interstitial O at the Σ3 (111)[1-10] symmetric tilt grain boundary in bcc W, one O atom per 0.17 nm² of boundary, pulled along its normal at 0 K with the lateral lattice held, 30-site bicrystal 4.5 Å across at its narrowest with boundaries 14 Å apart, strain counted from the clean bicrystal's length / DFT (r2SCAN) / distance between the O-W neighbours that the load stretches most (at 0% strain) 2.24 Å / max. cavity radius r_max (to nearest nucleus, ε = 0%) 1.9 angstrom / max. cavity radius r_max (to nearest nucleus, ε = 9%) 2.5 angstrom / largest lateral slip between neighbouring atoms (at 9% strain) 1.4 Å